DFT results

We ran r²SCAN on Re on In's site in zinc-blende InP (space group F-43m) (net spin 1 μB at charge +1 and 0 μB at charge 0) and found that its ΔQ (+1/0) is 1.27 amu^½ Å and its largest atomic displacement between the +1 and 0 charge states is 0.04 Å. When the Se-Pt pair ($\mathrm{Se_{Si}}$–$\mathrm{Pt_{Si}}$) in Si (net spin 0 μB at charge +2 and 1 μB at charge +1) is calculated with r²SCAN, the ΔQ (+2/+1) is 1.54 amu^½ Å and the largest atomic displacement between the +2 and +1 charge states is 0.09 Å. We ran HSE on a C-on-La substitution ($\mathrm{C_{La}}$) in A-La$_{2}$O$_{3}$ (net spin 1 μB at charge -2 and 2 μB at charge -3, in a metastable form at charge -2) (remark: one charge is never the lowest (negative U); the same atoms are lower as another defect) and found that its ΔQ (-2/-3) is 5.00 amu^½ Å and its largest atomic displacement between the -2 and -3 charge states is 0.64 Å. When a Ti-on-Hf substitution ($\mathrm{Ti_{Hf}}$) in hafnon (HfO$_{4}$Si) (net spin 1 μB at charge -1 and 2 μB at charge -2) is calculated with HISS, the ΔQ (-1/-2) is 2.20 amu^½ Å and the largest atomic displacement between the -1 and -2 charge states is 0.27 Å.